surface reaction Rh(CH2CHCH2)(CO)2(ads) → Rh(CH2CHCH)(CO)2(ads) + H(ads) on Al/Rh-terminated RhAl(110) initially covered with CH3CH(CH2)CH3 at 2.0 per nm², 1.01 nm² cell / harmonic transition-state theory on rev-vdW-DF2 (remark: this method missed its lab check on clean surfaces' barriers; the barrier may be too high, as the path starts above the reactants' lowest state; may be too fast, as any rise to the separated fragments isn't counted) / log10(sr) at 300 °C, with sr the reactive sticking coefficient without blocking by the layer: 0.0
(10-10) surface of GaN with one NH2 bonded to each outermost gallium atom and one H to each outermost nitrogen atom, etch step *Ga + *NH2 + HF(g) + H2O(g) → *Ga-F + H2O(g) + NH3(g) (HF turning NH2 into NH3, with H2O as the proton's relay), 0.99 nm² cell / HSE06-D3(BJ)//r2SCAN+rVV10 (remark: not checked against measurements) / simultaneous adsorption energy of both reactant molecules (below zero when bound): -1.45 eV / reaction energy from separated reactants to separated products: -0.69 eV / rxn energy (sep. reactants → sep. products, best site found): -0.84 eV / final-state energy relative to the separated reactants (products still adsorbed): -1.16 eV
amorphous InGaO_x (In/Ga = 1/2), mean spectrum of 64 random O atoms, defect-free, 1 eV broadening, energy scale calibrated to ZnO's measured peak / LAK with a full core hole on r2SCAN geometries (remark: not checked against measurements; a learned potential made the glass) / height of the only peak in the O K-edge absorption cross-section: 0.97 Mb
interstitial Ge atom in hydrogenated amorphous silicon containing 10 at.% hydrogen, charge 0, mean over cells / DD-PBE0 on r2SCAN geometries (remark: not checked against measurements; a learned potential made the glass; a saddle is unconfirmed; an electronic state is unsure; may be too low, as a lower state was found) / Em for migration 10 Å away from the lowest-energy site: 2.38 eV
rhombohedral InGaZnO4 (R3m) with Lu substituting for 11.1% of the Zn (1.4×10²¹ dopants per cm³), crystal with Ga and Zn in separate layers, periodic array of neutral dopants, at the undoped r2SCAN lattice, no spin-orbit coupling / LAK on r2SCAN geometries (remark: not checked against measurements) / Fermi level relative to the conduction band minimum: 1.290 eV
amorphous Hf2Si2O5N2, reaction Hf-O + NH3 → Hf-NH2 + H-O of one molecule with one Hf-O bond, at one 2.02 Å bond picked for a low transition state, with the attacked Hf bonded to 6 O, and the leaving O to 2 Hf at an angle of 104° to the bond / transition-state theory on r2SCAN+rVV10 (remark: not checked against measurements; a learned potential made the glass; other bonds change too; the search is unsure in glasses with a metal; rough, as the saddle's unstable mode wasn't resolved; includes a lasting rearrangement of the glass; no tunnelling or back reaction) / log₁₀ of the pseudo-first-order rate constant per bond in s⁻¹, in equilibrium with gas at 1 bar and 400 °C: 5.6 / log₁₀ of the pseudo-first-order rate constant per bond in s⁻¹, in equilibrium with gas at 1 bar and 900 °C: 5.2
Ni on one N site 2.4 Å below the N-terminated ε-TaN(10-11) surface / RPBE on rescaled rev-vdW-DF2 geometries (remark: the same calculation in rev-vdW-DF2 missed its lab check on pure metals) / substitution energy (Ni taken from ferromagnetic solid Ni, N returned to gaseous NH3 minus 3/2 H2): 4.22 eV / segregation energy ΔE_seg referenced to a like site 4.8 Å beneath the surface (negative values favour this site): -0.70 eV
Si (silicon), indium–chromium defect pair (In_Si–Cr_i), charge 0, spin 5/2, about C3v symmetry, nucleus: Si with 4 Si at 2.35 to 2.42 Å and 1 Cr at 2.74 Å, 2.74 Å from the atom with the most spin, mean of 3 alike / DD-PBE0 on HSE06 geometries / N↑ − N↓ in the atom's Voronoi cell: 0.066 electrons